Calculated properties

Task: estimate the r2SCAN result for the 12 non-hydroxyl O atoms (those within 4 Å of the defect) at interstitial H (charge -1; as a hydroxyl; nearest metals Ga at 2.4 Å, In at 2.7 Å, Ga at 2.8 Å, Ga at 3.1 Å and Ga at 3.2 Å) in a-In-Ga-O (cation ratio In:Ga = 1:2) (remark: not checked against measurements; a learned potential made the glass; metals trap two of the electrons, and in HSE06 such forms are almost never as stable as charge +1; includes a lasting rearrangement of the glass; without the cell's charged background, about 0.2 eV higher per unit of positive charge).
Answer: mean initial-state O 1s core-level shift (CLS) in binding energy vs. the same atoms without the defect 0.17 eV

Task: estimate the PBEsol result for randomly distributed S_Al substitutional defects in nickel monoaluminide (#221) (11.8 defects per 100 lattice sites, i.e. 24% of the Al sublattice) (remark: the lattice partly rebuilt itself on relaxing; not fully relaxed).
Answer: atomic RMSD from ideal lattice sites 0.43 Å and maximum principal strain of any cell against the equal-volume ideal crystal, uncertainty up to 2 percentage points 2.9 %

Q: What does RPBE//rev-vdW-DF2 give for the surface dissociation step Al(CH₃)₂ClF* + * → Al(CH₃)₂F* + Cl* on Al/Ru-terminated RuAl(110) (remark: this method puts whole depositions too far uphill; an adsorbate has partly split)?
A: The ΔEr (each adsorbed species calculated separately) is -0.53 eV.

Q: What does HSE06 give for a W-for-Hf substitution paired with an O vacancy in monoclinic hafnium dioxide (charge -1, spin 3/2, on the O site with 3 Hf at a mean 2.08 Å, about C1 symmetry, nucleus: O with 3 Hf at 2.08 to 2.14 Å, 2.82 Å from the atom with the most spin)?
A: The ¹⁷O isotropic hyperfine coupling constant is -5.72 MHz, the uniaxial hyperfine constant b of the oxygen-17 nucleus (A∥ = a + 2b) is -1.00 MHz, the CQ(¹⁷O) is 1.70 MHz, the asymmetry of the EFG tensor is 0.40, the Voronoi atomic spin population ρ is 0.029 electrons and the integrated s spin density inside the atomic PAW sphere is 0.002 electrons.

Q: What does PBEsol on rescaled r²SCAN geometries give for P trapped at a vacancy of Ta in TaSi2 (P6222) (P next to 7 Si and 2 Ta) (remark: not checked against measurements)?
A: The vacancy trapping energy of interstitial phosphorus neglecting zero-point energy (positive when trapping is favorable) is 3.19 eV and the P–vacancy binding energy (relative to interstitial P, positive for attraction, with r2SCAN ZPE correction) is 3.22 eV.

Q: What does r²SCAN ΔSCF on r²SCAN+rVV10 geometries give for a surface O atom (bonded to H and 2 La, and to C of the adsorbate; 0.3 Å above the adsorbate-free surface's top heavy atom) beside intact adsorbed acetic acid on hydroxylated hexagonal La₂O₃(0001) surface at a coverage of 10.0 OH nm⁻² (at a coverage of 0.83/nm²) (remark: its lab check passed, but had no case like this; one of several forms of this termination; the surface is metastable, as it has a lower form; the substrate's O line converged slowly; at best metastable, as a reacted form is lower; a bond of the surface opens)?
A: The initial-state contribution to the substrate-referenced oxygen 1s binding-energy shift is 2.51 eV.

Task: estimate the PBEsol result for a lone Cu adatom at a square-microfaceted A step on Hf(0001).
Answer: step attachment energy at the ascending step edge, relative to the terrace (negative if bound to the step) -0.502 eV

Task: estimate the harmonic transition-state theory on r²SCAN+rVV10//rev-vdW-DF2 result for the reaction CH3CH(CH3)OH* → CH3CH(CH2)OH* + H* on Ru(0001) precovered with 9.8 CO per nm² (1.02 nm² cell) (remark: the same calculation in rev-vdW-DF2 missed its lab check on clean surfaces' barriers; any barrier to entering the layer is left out; may be too fast, as any rise to the separated fragments isn't counted).
Answer: log10 γ (reaction probability per gas-phase collision with the surface, no blocking by the layer, 300 °C) -2.8

Q: What does ωB97M-V/C-PCM//B3LYP-D4 with no outer waters give for the ligand-exchange equilibrium [NbO(H₃SiO₄)(OH)₂(H₂O)₂] + H₄SiO₄ ⇌ [NbO(H₃SiO₄)₂(OH)(H₂O)₂] + H₂O in water (ligand, in any protonation state: silicate) (remark: not checked against measurements, and ωB97M-V/SMD's mean absolute error on binding constants is 9.3 log units)?
A: The log Keq at 25 °C is 1.6.

Task: estimate the RPBE on r²SCAN+rVV10 geometries result for a shorted capacitor of polar (Pca21) Hf0.5Zr0.5O2 (001) between Co-ended CoSi2(001) electrodes (8 cation planes thick, ordered alloy, fluorite-type CoSi2 strained to fit the film, abrupt single-domain model, polarization counted from cubic fluorite) (remark: not checked against measurements; the electrode is strained by up to 5.1%).
Answer: electric field in the film perpendicular to the interfaces (positive in the polarisation direction) 8.6 MV/cm

Task: estimate the RPBE//rev-vdW-DF2 result for SiH₂I adsorbed on Si-terminated tetragonal WSi₂(112) precovered with 4.0 N(CH₃)₂ per nm² (surface cell area 1.24 nm²) (remark: the same calculation in rev-vdW-DF2 missed its lab check on clean surfaces).
Answer: formation energy w.r.t. SiH₄(g) + HI(g) + H₂(g) -0.10 eV

Task: estimate the r²SCAN on HSE06 geometries result for a Ga-for-Hf substitution paired with an O vacancy in ordered Hf₀.₅Zr₀.₅O₂ (#7) (polar orthorhombic phase, Hf and Zr in alternate (001) planes, charge -2, spin 1/2, on the O site with 2 Hf and 1 Zr at a mean 2.11 Å, about C1 symmetry, nucleus: Zr with 7 O at 2.05 to 2.30 Å, with the most spin) (remark: not checked against measurements).
Answer: e²qQ/h (⁹¹Zr) 24.1 MHz